Calculated properties

Q: What does DFT (r2SCAN) give for MgMnCo₂ intermetallic [P4/mmm]?
A: The cell length a is 2.863 angstrom, the unit-cell parameter c is 6.098 angstrom, the crystal density is 6.548 g/cm3, the ⟨d_NN⟩ is 2.476 angstrom, the minimum distance from Co to its nearest neighbors is 2.412 angstrom and the largest Co–ligand distance in the first coordination shell is 2.863 angstrom.

Task: estimate the DFT (r2SCAN) result for MgLaSn [P4/nmm].
Answer: cell length a 4.654 angstrom, unit-cell parameter c 7.892 angstrom, crystal density 5.478 g/cm3 and ⟨d_NN⟩ 3.099 angstrom